Simulation summary

At the r2SCAN+U level, TiLiNa₂F₆ in P2₁/c, monoclinic shows an energy separation between the spin-up and spin-down valence band maxima of 4.58 eV and an E_CBM(opposite spin) − E_CBM of 0.65 eV. At the r2SCAN+U level, RhNiO₄ in P2/m, monoclinic shows an interband part of Im ε(ω) at a photon energy of 3 eV of 5.3 and an interband part of Im ε(ω) at a photon energy of 5 eV of 6.8.